InGeSe3 (P-31m) was studied in a model fitted to full electron-phonon transport (PBEsol, on bands fitted to HSE06's), where its optimized power factor S²σ for electron doping (directional mean, model calibrated on full matrix elements) equals 5.7 μW/(cm K²).